First-principles data

Formula, System, Method, Remark, Result
clean Cu(111), "reaction SiH2I2 → SiHI2* + H*, lateral cell area: 0.88 nm²", optB88-vdW//r2SCAN+rVV10, not checked against measurements, ΔE_rxn (separated reactants → adsorbed products) -1.11 eV
Cu at the coincidence interface of Ru(0001) with Ti(0001), "substituting for Ru 1.0 Å from the interface plane, one solute atom per 1.01 nm², matched at 16:13 surface cells, rotated by 13.9°, Ti strained by 2.2% and 2.2%", r2SCAN meta-GGA, "not checked against measurements; an idealized interface, with no sites tried inside the Ti", "solute segregation energy, referenced to a substitutional site in bulk Ru (negative values favour segregation) -0.40 eV"
a-InGaZnO (In:Ga:Zn = 10:1:1), "In atom (with a share of the trapped electrons; neighbours O at 2.12, 2.13, 2.15 and 2.35 Å; nearest metal Zn at 3.00 Å; 2.68 Å from the defect) at interstitial H (charge -1; as a hydroxyl; nearest metals In at 2.6 Å, In at 2.7 Å, In at 2.7 Å, In at 2.8 Å and In at 2.9 Å)", LAK ΔSCF on r2SCAN geometries, "not checked against measurements; a learned potential made the glass; it may ionize in a larger cell; metals trap two of the electrons, and in HSE06 such forms are almost never as stable as charge +1; without the cell's charged background, about 0.2 eV higher per unit of positive charge", In 3d core-level shift (CLS) from the mean In binding energy in the pristine film -0.11 eV
"AlN (wurtzite), Sc content 4.17% of cation sites", "fully relaxed Al46Sc2N48 supercell, one special quasi-random structure", DFT-LDA, the same calculation in r2SCAN+rVV10 missed its lab check, electromechanical coupling coefficient k_t² 9.2 %
the reaction CH3O* → CH3* + O* on Ni(111), -, rev-vdW-DF2, -, transition-state C–O bond length for the bond being broken 1.88 Å; magnitude of the TS imaginary frequency with the slab atoms held fixed 503 cm⁻¹; total net Bader charge of the adsorbed species in the TS geometry -0.62 e; change in forward activation energy on including zero-point energy -0.10 eV
non-crystalline silicon oxycarbide containing 9 atom % C but no H (simulation cell Si42C10O64), "reaction Si-C + H2 → Si-H + H-C of one molecule with one Si-C bond, at one 1.92 Å bond picked as typical, with the attacked Si bonded to 2 O and 2 C, and the leaving C to 4 Si at angles of 100°, 110° and 113° to the bond, at the transition state", r2SCAN+rVV10, the glass is a bond-switching model; other bonds change too, imaginary frequency ωi of the unstable mode in an otherwise rigid glass 919 cm⁻¹; leaving-group distance d(Si–C_lg) at the attacked Si 2.47 Å; Si–H distance (attacked atom to the molecule's attacking atom) 1.68 Å; H–H separation between the attacking and transferring atoms of the molecule 1.00 Å; leaving C–transferred H separation 1.39 Å
non-crystalline In-Zn oxide of metal composition In:Zn = 1:5, "Zn atom (bonded to 4 O; 2.85 Å from the defect) at interstitial H (charge -1; as H on metal; nearest metals Zn at 1.6 Å, Zn at 1.7 Å, Zn at 2.7 Å, Zn at 2.7 Å and Zn at 2.8 Å)", r2SCAN meta-GGA, such values missed their lab check; a learned potential made the glass; usually not the lowest form at this charge, C_Q (e²qQ/h) of ⁶⁷Zn 15.9 MHz; asymmetry ηQ of the quadrupole coupling tensor 0.77
unsupported (100) nanosheet comprising 6 cationic layers of orthorhombic Pca21-ZrO2, "polar axis along c, each face with 1 extra O in peroxide form per 26 Å² surface cell", HSE06 on r2SCAN+rVV10 geometries, this method missed its lab check; it may have no barrier to the lower form; only metastable; the k-mesh can miss a band edge, ionization energy from the bulk VBM averaged over both surfaces 8.45 eV